{"compound": "Mo3W2S6Se4", "space_group": "Cm", "system": "neutral V_Mo (site 1 of 3), relative to the pure elements, supercell of 30 atoms", "method": "DFT-PBEsol", "remark": "doubtful: it includes the strain energy of another functional's geometry", "formation energy [eV]": 6.26}
{"compound": "LiNa3H4Se4", "space_group": "P2", "method": "DFT-PBEsol", "static dielectric constant ε_0": 5.6}
{"compound": "SrPdIn4", "space_group": "P21/m", "system": "Au substituting for Pd, 1 in 4", "method": "DFT-PBEsol", "mean density of states in a window of roughly ±0.4 eV centred on E_F [states/eV per atom]": 0.367}
{"compound": "magnesium silver indium telluride (Mg2AgInTe4)", "space_group": "I-42m", "system": "Pb_In, 1 out of 5", "method": "DFT-HSE06", "remark": "doubtful: it includes the strain energy of another functional's geometry", "energy of substitution [eV]": 1.26}